DFT results

According to r2SCAN+rVV10 shifted to the HSE06 gap, LuBr2Cl (C2, no. 5) has an absorption threshold for vertical transitions at α = 1 μm⁻¹ of 5.56 eV, a calculated excess of the optical onset over the energy gap of 0.32 eV, an absorption threshold for vertical transitions at α = 10 μm⁻¹ of 5.88 eV, a direct absorption coefficient at 589 nm of 0.00 per μm and an ideal solar cell efficiency for a 0.5 μm thick absorber with direct absorption only of 0.0 %.
According to r2SCAN shifted to the HSE06 gap, Al2PuCmO6 (Cm, no. 8) has an absorption threshold for vertical transitions at α = 1 μm⁻¹ of 3.16 eV, a calculated excess of the optical onset over the energy gap of 0.06 eV, an absorption threshold for vertical transitions at α = 10 μm⁻¹ of 3.27 eV, a direct absorption coefficient at 589 nm of 0.00 per μm and an ideal solar cell efficiency for a 0.5 μm thick absorber with direct absorption only of 2.7 %.
At the r2SCAN+U shifted to the HSE06 gap level, Y2FeAlO6 (P21/c) shows an absorption threshold for vertical transitions at α = 1 μm⁻¹ of 3.96 eV, a calculated excess of the optical onset over the energy gap of 0.13 eV, an absorption threshold for vertical transitions at α = 10 μm⁻¹ of 4.13 eV, a direct absorption coefficient at 589 nm of 0.00 per μm and an ideal solar cell efficiency for a 0.5 μm thick absorber with direct absorption only of 0.1 %.
According to r2SCAN+U shifted to the HSE06 gap, Mg14FeCrO16 (Pmmm, no. 47) has an absorption threshold for vertical transitions at α = 1 μm⁻¹ of 2.87 eV, a calculated excess of the optical onset over the energy gap of 0.12 eV, an absorption threshold for vertical transitions at α = 10 μm⁻¹ of 6.17 eV, a direct absorption coefficient at 589 nm of 0.00 per μm and an ideal solar cell efficiency for a 0.5 μm thick absorber with direct absorption only of 2.5 %.
According to r2SCAN+rVV10 shifted to the HSE06 gap, C9H8INO2S (P-1) has an absorption threshold for vertical transitions at α = 1 μm⁻¹ of 3.76 eV, a calculated excess of the optical onset over the energy gap of 0.18 eV, an absorption threshold for vertical transitions at α = 10 μm⁻¹ of 3.77 eV, a direct absorption coefficient at 589 nm of 0.00 per μm and an ideal solar cell efficiency for a 0.5 μm thick absorber with direct absorption only of 0.4 %.
According to r2SCAN+U+rVV10 shifted to the HSE06 gap, RbCaCoCl5 (C2/c, no. 15) has an absorption threshold for vertical transitions at α = 1 μm⁻¹ of 4.82 eV, a calculated excess of the optical onset over the energy gap of 0.05 eV, an absorption threshold for vertical transitions at α = 10 μm⁻¹ of 5.53 eV, a direct absorption coefficient at 589 nm of 0.00 per μm and an ideal solar cell efficiency for a 0.5 μm thick absorber with direct absorption only of 0.0 %.
At the r2SCAN shifted to the HSE06 gap level, Ca2ZnO3 (Immm, no. 71) shows an absorption threshold for vertical transitions at α = 1 μm⁻¹ of 4.77 eV, a calculated excess of the optical onset over the energy gap of 0.32 eV, an absorption threshold for vertical transitions at α = 10 μm⁻¹ of 5.40 eV, a direct absorption coefficient at 589 nm of 0.00 per μm and an ideal solar cell efficiency for a 0.5 μm thick absorber with direct absorption only of 0.0 %.
At the r2SCAN shifted to the HSE06 gap + spin-orbit coupling level, Na2SrPbCl6 (R3, no. 146) shows an absorption threshold for vertical transitions at α = 1 μm⁻¹ of 4.61 eV, a calculated excess of the optical onset over the energy gap of 0.00 eV, an absorption threshold for vertical transitions at α = 10 μm⁻¹ of 4.63 eV, a direct absorption coefficient at 589 nm of 0.00 per μm and an ideal solar cell efficiency for a 0.5 μm thick absorber with direct absorption only of 0.0 %.